Calculated properties

- monoclinic (P21/c) HfO2 with Ba on 6.25% of the cation sites and compensating vacancies on 3.12% of the O sites, stress-free, one quasi-random Hf30Ba2O62 cell: r²SCAN+rVV10 mean static relative permittivity at constant strain 18.5, minimum principal value of the static relative permittivity tensor at fixed strain 15.5, intermediate principal static κ at fixed strain 18.6, highest principal component of the static clamped-strain permittivity 21.6
- perovskite-type LaAlO₃, monodomain C2/c phase under +2% (110) epitaxial strain, pseudocubic axes chosen so that a ≤ b, 0 K, lattice vectors fixed: r²SCAN+rVV10 with PBEsol's Born charges and ε∞ (remark: not checked against measurements) average total (electronic + ionic) dielectric constant 28.9, out-of-plane static dielectric constant 26.0, a-axis static dielectric constant 27.5, static κ along the b axis 27.5, static dielectric constant along c 31.7
- polar orthorhombic (Pca21) Hf₀.₅Zr₀.₅O₂ with V on 6.25% of the cation sites and N on 3.12% of the anion sites, σ = 0, single SQS configuration, Hf₁₅Zr₁₅V₂O₆₂N₂: HSE06 mean static relative permittivity at constant strain 24.4, ε_a at fixed strain (static, long axis) 20.7, ε_b at fixed strain (static) 25.9, κ along the polar axis c (static, fixed strain) 26.7
- ZrO₂ in the tetragonal P42/nmc phase with 3.12% anion-site N substitution and compensating vacancies on 1.56% of the O sites, clamping: polar-phase (001) plane at +2% biaxial strain, orientation: lowest in energy for this phase, cell: Zr₃₂O₆₁N₂: r²SCAN+rVV10 (remark: this method missed its lab check; the tetragonal cell is distorted, and is tetragonal only on average) mean static relative permittivity at constant strain 19.1, ε_⊥ at constant strain (4-fold axis in-plane) 20.8, minimum principal value of the static relative permittivity tensor at fixed strain 15.2, intermediate principal static κ at fixed strain 20.6, highest principal component of the static clamped-strain permittivity 21.4
- tetragonal (P42/nmc) HfO2 with Ca on 3.12% of the cation sites and compensating vacancies on 1.56% of the O sites, stress-free, one quasi-random Hf31CaO63 cell: HSE06 (remark: the same calculation in r2SCAN+rVV10 missed its lab check; the tetragonal cell is distorted, and is tetragonal only on average; linear only in small fields; functionals disagree widely) mean static relative permittivity at constant strain 32.0, minimum principal value of the static relative permittivity tensor at fixed strain 19.1, intermediate principal static κ at fixed strain 33.9, highest principal component of the static clamped-strain permittivity 42.9
- perovskite-type CaTiO₃, (001) film at -1% biaxial strain, space group Pm, pseudocubic axes a ≤ b, single domain at 0 K and fixed strain: r²SCAN+rVV10 with PBEsol's Born charges and ε∞ (remark: this method missed its lab check; functionals disagree over twofold along one direction; functionals disagree on whether it's polar; the cell is polar, so this may be a frozen ferroelectric's response; r2SCAN+rVV10 overestimates undoped CaTiO3's permittivity) average total (electronic + ionic) dielectric constant 175, out-of-plane static dielectric constant 276, a-axis static dielectric constant 123, static κ along the b axis 124, static dielectric constant along c 276
- periodic (001) heterostructure of alternating B1-phase MgO and BeO layers, 4 and 2 cation planes in turn, stress-free, space group Pmn21, pseudocubic axes a ≤ b, single domain at 0 K and fixed strain: PBEsol (remark: not checked against measurements; the rock-salt cell is probably only metastable; r2SCAN+rVV10 misses the rise in permittivity seen in real (Be,Mg)O films) average total (electronic + ionic) dielectric constant 11.3, out-of-plane ε_s 11.9, a-axis static dielectric constant 11.0, static κ along the b axis 11.0, static dielectric constant along c 11.9
- anatase cell of 8 TiO₂ units in which zinc replaces 2 of the titanium atoms and 2 oxygen atoms are missing, lowest in energy of the arrangements tried, relaxed to σ_ij = 0, P21 space group, ideal anatase frame with a ≤ b, one domain, fixed-strain response at 0 K: LDA (remark: the same calculation in r2SCAN+rVV10 missed its lab check; the anatase cell is probably only metastable; the anatase cell is partly reconstructed) average total (electronic + ionic) dielectric constant 24.9, a-axis static dielectric constant 16.1, static κ along the b axis 33.1, static dielectric constant along c 25.3
- Ruddlesden-Popper phase Ca₃Zr₂O₇, (001) film at +2% biaxial strain, space group Cmc21, the ideal Ruddlesden-Popper cell's axes a ≤ b, single domain at 0 K and fixed strain: PBEsol (remark: not checked against measurements; the cell is polar, so this may be a frozen ferroelectric's response) average total (electronic + ionic) dielectric constant 31.5, out-of-plane static dielectric constant 21.3, a-axis static dielectric constant 36.6, static κ along the b axis 36.6, static dielectric constant along c 21.3
- perovskite-type CaZrO₃, (111) epilayer, in-plane strain 0%, space group P21/c, pseudocubic a ≤ b ≤ c, monodomain, strain clamped, T = 0 K: PBEsol (remark: not checked against measurements) average total (electronic + ionic) dielectric constant 44.7, out-of-plane static dielectric constant 44.4, a-axis static dielectric constant 64.4, static κ along the b axis 34.8, static dielectric constant along c 34.8
- polar o-HfO₂ with 6.25% of the cations replaced by Gd and 1.56% of the O sites left vacant as compensation, (111) thin film under -3% biaxial strain, one quasirandom Hf₃₀Gd₂O₆₃ supercell: LDA (remark: not checked against measurements) mean static relative permittivity at constant strain 21.0, out-of-plane static relative permittivity of the film, strain-clamped 22.0, mean optical dielectric constant 5.14, ε_a at fixed strain (static, long axis) 18.2, ε_b at fixed strain (static) 22.0, κ along the polar axis c (static, fixed strain) 22.9
- polar orthorhombic (Pca21) HfO2 with Ca on 6.25% of the cation sites and compensating vacancies on 3.12% of the O sites, (001) film at +2% biaxial strain, one quasi-random Hf30Ca2O62 cell: PBEsol (remark: not checked against measurements) mean static relative permittivity at constant strain 24.5, out-of-plane static relative permittivity of the film, strain-clamped 25.2, mean optical dielectric constant 4.98, ε_a at fixed strain (static, long axis) 21.5, ε_b at fixed strain (static) 26.7, κ along the polar axis c (static, fixed strain) 25.2
- tantalum and nitrogen co-doped monoclinic Hf₀.₅Zr₀.₅O₂ (P21/c) with cation-site and anion-site dopant fractions of 3.12% and 1.56% respectively, σ = 0, single SQS configuration, Zr₁₆Hf₁₅TaO₆₃N: LDA mean static relative permittivity at constant strain 18.7, minimum principal value of the static relative permittivity tensor at fixed strain 15.4, intermediate principal static κ at fixed strain 19.3, highest principal component of the static clamped-strain permittivity 21.3
- Si-doped monoclinic HfO₂ (P21/c) with 6.25% of cation sites substituted, ε_xx = ε_yy = -2% referred to the polar phase's (111) plane, this phase's own lowest-energy orientation, one SQS realization, Hf₃₀Si₂O₆₄: PBEsol (remark: not checked against measurements; the monoclinic phase is strongly distorted) mean static relative permittivity at constant strain 21.4, out-of-plane static dielectric constant at constant strain, long axis about 55° and twofold axis about 55° off the film normal, the normal lying in its acute angle 19.8, mean optical dielectric constant 4.87, minimum principal value of the static relative permittivity tensor at fixed strain 15.5, intermediate principal static κ at fixed strain 21.0, highest principal component of the static clamped-strain permittivity 27.7
- Al-doped rutile TiO₂ with 2 Al replacing Ti and 1 O vacancy per 16 formula units, lowest arrangement found, (101) film strained 50% of the way to the lattice of IrO2, space group Cm, the ideal rutile cell's axes, single domain at 0 K and fixed strain: r²SCAN+rVV10 with PBEsol's Born charges and ε∞ (remark: this method missed its lab check; the rutile cell can't hold a distortion that may lower it; a very soft mode makes the permittivity uncertain normal to the film; functionals give different space groups; for one orientation of the dopants; the cell is polar, so this may be a frozen ferroelectric's response; undoped rutile TiO2 comes out much too soft) average total (electronic + ionic) dielectric constant 296, out-of-plane static dielectric constant 530, a-axis static dielectric constant 93.2, static κ along the b axis 85.6, static dielectric constant along c 710
- monoclinic (P21/c) HfO2, clamped to the polar phase's (101) plane at +1% biaxial strain, in its own lowest orientation: r²SCAN+rVV10 (remark: not checked against measurements; the monoclinic phase is strongly distorted; functionals disagree widely) mean static relative permittivity at constant strain 44.9, static permittivity normal to the film (at fixed strain, with its long axis at about 45° to the film's normal, its twofold axis in the film's plane and the normal within its acute angle) 30.5, minimum principal value of the static relative permittivity tensor at fixed strain 16.7, intermediate principal static κ at fixed strain 28.4, highest principal component of the static clamped-strain permittivity 89.7
- polar o-ZrO₂ with 6.25% of the cations replaced by Be and 3.12% of the O sites left vacant as compensation, σ = 0, single SQS configuration, Zr₃₀Be₂O₆₂: r²SCAN+rVV10 mean static relative permittivity at constant strain 23.2, ε_a at fixed strain (static, long axis) 20.2, ε_b at fixed strain (static) 24.3, κ along the polar axis c (static, fixed strain) 24.9
- P21/c ZrO₂ co-doped with 3.12% La and 3.12% Y on the cation sublattice, charge-compensated by vacancies on 1.56% of O sites, σ = 0, single SQS configuration, Zr₃₀LaYO₆₃: HSE06 mean static relative permittivity at constant strain 19.7, minimum principal value of the static relative permittivity tensor at fixed strain 17.0, intermediate principal static κ at fixed strain 20.6, highest principal component of the static clamped-strain permittivity 21.7
- tetragonal (P42/nmc) phase of ZrO₂ doped with Y on 6.25% of cation sites, with 1.56% of the O sites vacant for charge compensation, ε_xx = ε_yy = +2% referred to the polar phase's (001) plane, this phase's own lowest-energy orientation, one SQS realization, Zr₃₀Y₂O₆₃: r²SCAN+rVV10 (remark: this method missed its lab check; the tetragonal cell is distorted, and is tetragonal only on average) mean static relative permittivity at constant strain 38.7, ε_⊥ at constant strain (4-fold axis in-plane) 34.8, minimum principal value of the static relative permittivity tensor at fixed strain 18.5, intermediate principal static κ at fixed strain 32.0, highest principal component of the static clamped-strain permittivity 65.5
- tetragonal (P42/nmc) Hf0.5Zr0.5O2 with Ge on 3.12% of the cation sites and uncompensated vacancies on 1.56% of the O sites, stress-free, one quasi-random Zr16Hf15GeO63 cell: HSE06 (remark: the same calculation in r2SCAN+rVV10 missed its lab check; the tetragonal cell is distorted, and is tetragonal only on average; functionals disagree widely) mean static relative permittivity at constant strain 33.6, minimum principal value of the static relative permittivity tensor at fixed strain 21.3, intermediate principal static κ at fixed strain 37.9, highest principal component of the static clamped-strain permittivity 41.7
- tetragonal (P42/nmc) phase of Hf₀.₅Zr₀.₅O₂ doped with Sr on 6.25% of cation sites, with 3.12% of the O sites vacant for charge compensation, ε_xx = ε_yy = -2% referred to the polar phase's (111) plane, this phase's own lowest-energy orientation, one SQS realization, Hf₁₅Zr₁₅Sr₂O₆₂: LDA (remark: the same calculation in r2SCAN+rVV10 missed its lab check; the tetragonal cell is distorted, and is tetragonal only on average) mean static relative permittivity at constant strain 27.3, clamped out-of-plane static dielectric constant, with the fourfold axis tilted about 55° from the normal 29.6, minimum principal value of the static relative permittivity tensor at fixed strain 25.7, intermediate principal static κ at fixed strain 26.7, highest principal component of the static clamped-strain permittivity 29.6
- P21/c HfO₂ with 6.25% of the cations replaced by Mg, charge-balanced by O vacancies at 3.12% site concentration, ε_xx = ε_yy = +2% referred to the polar phase's (001) plane, this phase's own lowest-energy orientation, one SQS realization, Hf₃₀Mg₂O₆₂: LDA (remark: not checked against measurements) mean static relative permittivity at constant strain 16.6, clamped out-of-plane static permittivity, with the long and twofold axes both in the film plane 18.3, mean optical dielectric constant 4.82, minimum principal value of the static relative permittivity tensor at fixed strain 14.5, intermediate principal static κ at fixed strain 17.1, highest principal component of the static clamped-strain permittivity 18.3
- P21/c ZrO₂ with 18.8% of the cations replaced by Sm, charge-balanced by O vacancies at 4.69% site concentration, σ = 0, single SQS configuration, Zr₂₆Sm₆O₆₁: PBEsol mean static relative permittivity at constant strain 20.2, minimum principal value of the static relative permittivity tensor at fixed strain 17.8, intermediate principal static κ at fixed strain 20.8, highest principal component of the static clamped-strain permittivity 22.1
- P21/c HfO₂ with 9.38% of the cations replaced by Cd, charge-balanced by O vacancies at 4.69% site concentration, σ = 0, single SQS configuration, Hf₂₉Cd₃O₆₁: HSE06 mean static relative permittivity at constant strain 17.0, minimum principal value of the static relative permittivity tensor at fixed strain 15.0, intermediate principal static κ at fixed strain 17.6, highest principal component of the static clamped-strain permittivity 18.5